First-principles data

1. ScCu2Zn10 (P-1, triclinic), neutral B in an interstitial position (B_i), 26-atom simulation cell: DFT-PBEsol density of states within about 0.4 eV of the Fermi level 0.252 states/eV per atom
2. MnCo5 (110) (P4/mmm, tetragonal), film thickness 3.4 Å: MEAM (force field) surface energy 1.84 J/m²
3. Ta3Nb2Te4 (Cm, monoclinic): DFT (r2SCAN) (remark: doubtful: it relaxed to a cell whose proportions differ from the given one's by over 8%) volume 23.7 Å³ per atom
4. RbTlI2 (11-20) (R3m, rhombohedral), film thickness 9.8 Å: HISS calculated band gap 4.00 eV
5. rock-salt TiC (Fm-3m), Gd substituting for Ti, 1 in 16: DFT-PBEsol density of states within about 0.4 eV of the Fermi level 0.177 states/eV per atom, spin polarisation near the Fermi level 0.80 %, net spin moment of the cell 6.814 μB, largest spin moment on one atom 6.712 μB
6. Pd10ZnCd (P4/mmm, tetragonal): DFT (r2SCAN) volume 15.2 Å³ per atom
7. Sc3Fe2RuSi3 (Amm2, orthorhombic): r2SCAN+SOC net magnetic moment 0.15 μB per atom
8. Rb2TeSe2 (Cc), neutral Rb vacancy (7-fold site), 30-atom cell, from the pure elements: DFT (r2SCAN) formation energy 2.93 eV